Calculated properties

ωB97X-D3(BJ) gives the transition state of the gas-phase oxidative addition RuCl2(CO)2 + CH3CH2I → Ru(C2H5)Cl2I(CO)2 (singlet path) an imaginary frequency magnitude of 246 cm⁻¹, a length of the additional Ru-C bond between the two reactants of 2.39 Å, a Mayer bond order for the additional inter-reactant Ru-C bond of 0.20, a length of the additional Ru-H bond between the two reactants of 1.91 Å, a Mayer bond order for the additional inter-reactant Ru-H bond of 0.17 and a q_Hirshfeld (first reactant fragment) of -0.23 e. ωB97X-D3(BJ) predicts that the transition state of the gas-phase ligand exchange TaH3(CH3O)2 + SiH4 → TaH4(CH3O) + SiH3OCH3 (singlet path) has an imaginary frequency magnitude of 300 cm⁻¹, a length of the additional Ta-Si bond between the two reactants of 3.04 Å, a Mayer bond order for the additional inter-reactant Ta-Si bond of 0.18 and a q_Hirshfeld (first reactant fragment) of 0.09 e. ωB97X-D3(BJ) predicts that the transition state of the gas-phase ligand exchange MoCl4 + GeH4 → MoHCl3 + GeH3Cl (triplet path) has an imaginary frequency magnitude of 227 cm⁻¹, a length of the additional Mo-Ge bond between the two reactants of 2.91 Å, a Mayer bond order for the additional inter-reactant Mo-Ge bond of 0.32, a q_Hirshfeld (first reactant fragment) of -0.14 e and a net unpaired spin population on the atoms from the first reactant of 1.96. ωB97X-D3(BJ) predicts that the transition state of the gas-phase abstraction Mo((CH3)3CN)2(N(CH3)2)2 + CH3 → Mo(CH3C(CH2)(CH3)N)((CH3)3CN)(N(CH3)2)2 + CH4 (reaction path with 2S+1 = 2) has an imaginary frequency magnitude of 1850 cm⁻¹, a q_Hirshfeld (first reactant fragment) of 0.03 e and a net unpaired spin population on the atoms from the first reactant of 0.52. ωB97X-D3(BJ) predicts that the transition state of the gas-phase oxidative addition Ru(acac)2(CO) + CH3CH2I → Ru(C2H5)(acac)2I(CO) (singlet path; acac: acetylacetonate) has an imaginary frequency magnitude of 259 cm⁻¹ and a q_Hirshfeld (first reactant fragment) of 0.04 e. ωB97X-D3(BJ) predicts that the transition state of the gas-phase insertion MoHCp(CO)3 + SiH2 → Mo(SiH3)Cp(CO)3 (singlet path, step 2 of 2) has an imaginary frequency magnitude of 724 cm⁻¹ and a q_Hirshfeld (first reactant fragment) of 0.17 e. ωB97X-D3(BJ) gives the transition state of the gas-phase reaction Ru(C2H5)Cp(CO)2 + Si(OH)3(Si(OH)3) → Ru(Si(OH)3)Cp(CO)2 + Si(OH)3(CH2CH3) (singlet path; second reactant: a molecular model of an oxygen vacancy, which is an Si-Si bond; surface modeled: silica) an imaginary frequency magnitude of 144 cm⁻¹ and a q_Hirshfeld (first reactant fragment) of 0.54 e. ωB97X-D3(BJ) predicts that the SnCl4 + SiH(CH3)3 → SnHCl3 + SiCl(CH3)3 ligand-exchange transition state in the gas phase (S = 0 pathway) has an imaginary frequency magnitude of 212 cm⁻¹, a length of the additional Sn-Si bond between the two reactants of 3.15 Å, a Mayer bond order for the additional inter-reactant Sn-Si bond of 0.18 and a q_Hirshfeld (first reactant fragment) of -0.22 e. ωB97X-D3(BJ) gives the TS of the oxidative addition Pt(CH3)2(CO)(g) + SiH2Cl2(g) → Pt(SiH2Cl)(CH3)2Cl(CO)(g) (S = 0 pathway) an imaginary frequency magnitude of 79 cm⁻¹ and a q_Hirshfeld (first reactant fragment) of 0.08 e. B3LYP-D4/C-PCM predicts that the first transition state in the aqueous cleavage of the Hf-O bond of Hf(OH)3-OY(OH)2(H2O) (a cluster model of doped or mixed HfO2) by F⁻ (3 further explicit waters, etchant at 1 mol/L, a path on which the metal first binds the new group; at this point: Hf-F forms) has an imaginary frequency magnitude of 89 cm⁻¹. ωB97X-D3(BJ) gives the transition state of the gas-phase abstraction WH2Cp2 + O → WHCp2 + OH (on the triplet surface) an imaginary frequency magnitude of 1119 cm⁻¹, a length of the additional W-O bond between the two reactants of 1.89 Å, a Mayer bond order for the additional inter-reactant W-O bond of 1.40, a q_Hirshfeld (first reactant fragment) of 0.34 e and a net unpaired spin population on the atoms from the first reactant of 1.39. ωB97X-D3(BJ) gives the transition state for the gas-phase protolysis reaction IrF6 + CH3SH → Ir(CH3S)F5 + HF (reaction path with 2S+1 = 2) an imaginary frequency magnitude of 938 cm⁻¹, a q_Hirshfeld (first reactant fragment) of -0.46 e and a net unpaired spin population on the atoms from the first reactant of 1.07. ωB97X-D3(BJ) gives the transition state of the gas-phase abstraction Rh(EtCp)(CO)2 + H → Rh(cyclo[C(CH2CH2)CHCHCHCH])(CO)2 + H2 (reaction path with 2S+1 = 2) an imaginary frequency magnitude of 1370 cm⁻¹, a q_Hirshfeld (first reactant fragment) of 0.03 e and a net unpaired spin population on the atoms from the first reactant of 0.61. ωB97X-V predicts that the transition state of the gas-phase ligand exchange MoF5 + SiH2Cl2 → MoHF4 + SiHCl2F (doublet path) has an imaginary frequency magnitude of 114 cm⁻¹, a length of the additional Mo-Si bond between the two reactants of 2.97 Å, a Mayer bond order for the additional inter-reactant Mo-Si bond of 0.21, a q_Hirshfeld (first reactant fragment) of 0.02 e and a net unpaired spin population on the atoms from the first reactant of 0.99. ωB97X-D3(BJ) gives the transition state of the gas-phase protolysis TiBr2I2 + HI → TiBrI3 + HBr (singlet path) an imaginary frequency magnitude of 546 cm⁻¹ and a q_Hirshfeld (first reactant fragment) of -0.07 e. ωB97X-D3(BJ) gives the transition state of the gas-phase abstraction Cu(dmap)2 + H → Cu(CH3N(CH3)CH2C(CH3)O)(dmap) + H2 (singlet path; dmap: 1-dimethylamino-2-propoxide) (remark: spin-contaminated) an imaginary frequency magnitude of 426 cm⁻¹, a q_Hirshfeld (first reactant fragment) of 0.03 e and an absolute net spin population of the first-reactant fragment of 0.72. B3LYP-D4/C-PCM gives the transition state in the aqueous cleavage of the Hf-O bond of Hf(OH)3-OAl(OH)2(H2O) (a cluster model of doped or mixed HfO2) by OH⁻ (3 further explicit waters, etchant at 1 mol/L, hydrolysis; at this point: Hf-O breaks) an imaginary frequency magnitude of 83 cm⁻¹. ωB97X-D3(BJ) gives the transition state of the gas-phase abstraction Rh(EtCp)(chd) + Br → Rh(cyclo[C(CHCH3)CHCHCHCH])(chd) + HBr (doublet path; chd: 1,3-cyclohexadiene) an imaginary frequency magnitude of 647 cm⁻¹, a q_Hirshfeld (first reactant fragment) of 0.23 e and a net unpaired spin population on the atoms from the first reactant of 0.74.